Simulation summary

Task: estimate the PBEsol result for CoPt2Ni(11-20) (R-3m) (8.0 Å film).
Answer: surface energy per unit area 2.44 J/m^2

Q: What does r²SCAN give for an aluminum-for-nickel substitution in AuNiBi (F-43m) (1 in 8) (remark: doubtful)?
A: The substitutional energy is -0.08 eV.

Q: What does TASK give for a freestanding sheet of CdSbO2F (P21/m) (2 layers)?
A: The EA is 2.83 eV.

Q: What does MACE-MPA-0 (machine-learned potential) give for K4In3GaS8 (P1)?
A: The enthalpy of formation is -0.95 eV atom⁻¹.

Task: estimate the r²SCAN result for Sn substituting for Hf in 1T-HfTe2 (P-3m1) (1 in 9).
Answer: density of states within about 0.4 eV of the Fermi energy 0.228 states/eV per atom

Task: estimate the r²SCAN result for Ta2WSi2 (P4/mbm).
Answer: a-axis lattice constant 6.545 angstrom, lattice parameter c 3.537 angstrom, density 13.20 g/cm3, ⟨dNN⟩ 2.507 angstrom and shortest interatomic distance 2.417 angstrom

Task: estimate the HSE06 result for the (100) surface of Zr3FeCu (C2/m) (15.7 Å film) (remark: doubtful: it includes the strain energy of another functional's geometry).
Answer: surface energy per unit area 1.77 J/m^2

Task: estimate the LDA result for Ga7SeN8 (Cm) (middle pair) (remark: doubtful: it includes the strain energy of another functional's geometry).
Answer: pair association energy (negative favors association) -1.227 eV